First-principles data

When Ba2OsInO6 (space group Fm-3m) is calculated with HSE06 hybrid DFT (remark: not the ground state), the magnetic moment is 0.30 μ_B/atom. When Gd2BiO2 (space group I4/mmm, #139) is calculated with PBEsol+U, the magnetic moment is 2.80 μ_B/atom. When TbAgTe2 (space group P-421m) (at 1.5 GPa) is calculated with DFT (PBEsol), the magnetic moment is 0.00 μ_B/atom. We ran HSE12 on trirutile-type NiTa2O6 and found that its magnetic moment is 0.22 μ_B/atom.